PBEsol predicts that In10SbP3As6 [#1] (shear strain of +1.5% between the [001] and [100] directions) has an E_strain of 0.547 meV/atom and a shear stress of 0.449 GPa.

LDA gives zirconium silicate [#216] (-1% (110) biaxial strain) an E_strain of 1.479 meV/atom and a half-trace of the in-plane stress tensor (compression negative) of -1.021 GPa.

PET-OMat-S (machine-learned potential) gives TaWNi6 [#187] (-0.8% (0001) biaxial strain) an E_strain of 2.368 meV/atom and a half-trace of the in-plane stress tensor (compression negative) of -3.974 GPa.

Stillinger-Weber (force field) gives CdHgZn3S5 [#160] (-0.75% (11-20) biaxial strain) an E_strain of 1.079 meV/atom and a half-trace of the in-plane stress tensor (compression negative) of -1.074 GPa.

PET-OMat-S (machine-learned potential) gives Rb2SnF6 [P-3] (+3.6% shear strain between [0001] and [1-100]) an E_strain of 0.579 meV/atom and a shear stress of 0.290 GPa.

PET-OMAD-S (machine-learned potential) gives NbMoRu2 [P4/mmm] (+1.5% biaxial strain in the (100) plane, other dimensions held) an E_strain of 11.35 meV/atom and a half-trace of the in-plane stress tensor (compression negative) of 7.849 GPa.

PET-OMAD-S+D3(BJ) (machine-learned potential) predicts that LiInBr2I2 [P2/m] (+2% biaxial strain in the (100) plane) has an E_strain of 3.393 meV/atom and a half-trace of the in-plane stress tensor (compression negative) of 0.925 GPa.

PET-OMat-S (machine-learned potential) gives CeYCo4Si4 [#12] (-1% (001) biaxial strain) an E_strain of 2.536 meV/atom and a half-trace of the in-plane stress tensor (compression negative) of -2.772 GPa.

r2SCAN gives wurtzite InSb [P63mc] (+1.5% shear strain between [0001] and [11-20]) an E_strain of 0.404 meV/atom and a shear stress of 0.252 GPa.

PET-OMat-S (machine-learned potential) predicts that TiV3O8 [Cm] (-1.2% biaxial strain in the (001) plane) has an E_strain of 2.900 meV/atom and a half-trace of the in-plane stress tensor (compression negative) of -3.279 GPa.

SevenNet-l3i5 (machine-learned potential) predicts that In3Ga2P3As2 [Imm2] (+1% biaxial strain in the (001) plane, other dimensions held) has an E_strain of 2.171 meV/atom and a half-trace of the in-plane stress tensor (compression negative) of 1.352 GPa.

CHGNet 0.3.0 (machine-learned potential) gives ScIn2GaN4 [#156] (+2.4% (0001) biaxial strain) an E_strain of 7.579 meV/atom and a half-trace of the in-plane stress tensor (compression negative) of 3.491 GPa.